Task: estimate the r²SCAN result for an O atom (bonded to 1 In and 2 Ga; 2.69 Å from the defect) at an O vacancy holding one H (charge +1; as H on metal; the missing O was bonded to 2 In and 1 Zn; nearest metals Zn at 2.1 Å, In at 2.1 Å, In at 2.1 Å, Ga at 3.0 Å and Zn at 3.5 Å) in non-crystalline InGaZnO₄ formed by cooling at 3 kelvin per picosecond (remark: such values missed their lab check; a learned potential made the glass).
Answer: quadrupole coupling C_Q of ¹⁷O 4.58 MHz and field-gradient asymmetry η 0.54

Q: What does ωB97M-V//r2SCAN+rVV10 give for tricarbonyl(1,3-cyclohexadiene)ruthenium adsorbed on hydroxylated monoclinic HfO2(-111), with 2.3 terminal OH and 2.3 bridging OH per nm² (coverage 0.76 per nm², intact) (remark: not checked against measurements)?
A: The adsorption energy (negative if bound) is -1.06 eV.

Task: estimate the HSE06 on r2SCAN+rVV10 geometries result for polar orthorhombic Hf₀.₅Zr₀.₅O₂ (space group 29) with cation-site Y at 6.25% and compensating O vacancies on 1.56% of the O sublattice ((001) film, -3% epitaxial strain, one Hf₁₅Zr₁₅Y₂O₆₃ SQS supercell) (remark: not checked against measurements).
Answer: calculated band gap (counting any defect levels) 4.9 eV

Task: estimate the r²SCAN result for Cr substituting for Sc (Cr_Sc) in scandium trialuminide (Al₃Sc) (Pm-3m, no. 221).
Answer: relaxation volume (216-site supercell) -7.0 Å³, distance from the defect atom to the nearest Al atom 2.83 Å, Bader charge of the Cr defect atom 0.20 e and local magnetic moment of the Cr defect atom along the cell's 3.10 μB

Task: estimate the B3LYP-D4/C-PCM result for the third transition state in the aqueous cleavage of the Ge-Ge bond of GeHF2-GeH3 (a cluster model of germanium) by HF2⁻ (3 further explicit waters, etchant at 1 mol/L, associative path; at this point: Ge-Ge breaks).
Answer: Ge-Ge distance (bond to the leaving group) 3.271 Å and magnitude of the imaginary frequency 112 cm-1

Task: estimate the r2SCAN+rVV10 result for N-covered RuAl(110) at a coverage of 1.0 N atoms/nm², starting from the clean surface (periodic surface cell, 1.00 nm² in area) (remark: from a provisional projection; r2SCAN+rVV10's magnetism here may be an artefact).
Answer: mean ICOHP of the intact back bonds to Ru before the modification (surface Al bonded to 1 N of the added atoms) -1.89 eV and mean ICOHP of the intact back bonds to Ru after the modification (surface Al bonded to 1 N of the added atoms) -1.62 eV

Q: What does binary-encounter-Bethe (BEB) theory on Hartree-Fock orbitals with an ωB97M-V threshold give for gaseous CH3CHF (name: 1-fluoroethyl radical) (remark: not checked against measurements)?
A: The total electron-impact ionization cross section at 10 eV is 0.125 Å², the total electron-impact ionization cross section at 12 eV is 0.283 Å², the total electron-impact ionization cross section at 15 eV is 0.506 Å², the total electron-impact ionization cross section at 20 eV is 1.45 Å², the total electron-impact ionization cross section at 30 eV is 3.33 Å² and the total electron-impact ionization cross section at 50 eV is 5.19 Å².

Task: estimate the r2SCAN+rVV10 result for a surface Ir atom (bonded to H and 9 Ir, and to P of the adsorbate; 0.2 Å above the adsorbate-free surface's top heavy atom) beside reacted PH3 (split into PH2 (on Ir) and H (on Ir)) on bare Ir(111) (coverage 0.98 per nm²) (remark: other products may be lower).
Answer: bond length Ir-H 1.83 Å, shortest bond length Ir-Ir 2.73 Å, longest bond length Ir-Ir 2.80 Å and bond length Ir-P (to the adsorbate) 2.27 Å